Computed values

[r²SCAN+rVV10] free-standing HfO2 slab (parent phase: polar orthorhombic Pca21, orientation: (001), cation layers: 6), c-axis polarization, 26 Å² cell, 1 H2O added to each surface, 1 H⁺ relocated from the positively poled to the negatively poled surface (remark: not checked against measurements): average bond length in cation layer 1 from the positive polar surface = 2.077 Å, average bond length in cation layer 2 from the positive polar surface = 2.133 Å, average bond length in cation layer 3 from the positive polar surface = 2.131 Å, average bond length in cation layer 4 from the positive polar surface = 2.131 Å, average bond length in cation layer 5 from the positive polar surface = 2.132 Å, average bond length in cation layer 6 from the positive polar surface = 2.111 Å
[r²SCAN+rVV10] free-standing Hf0.5Zr0.5O2 slab (parent phase: polar orthorhombic Pca21, orientation: (001), cation layers: 6), polar axis: c, cation order: alternating Hf/Zr planes, cell: 1×2 (53 Å²), positive face: 1 F⁻ added per cell, negative face: 1 O replaced with F per cell (remark: not checked against measurements): average bond length in cation layer 1 from the positive polar surface = 2.066 Å, average bond length in cation layer 2 from the positive polar surface = 2.137 Å, average bond length in cation layer 3 from the positive polar surface = 2.127 Å, average bond length in cation layer 4 from the positive polar surface = 2.134 Å, average bond length in cation layer 5 from the positive polar surface = 2.150 Å, average bond length in cation layer 6 from the positive polar surface = 2.068 Å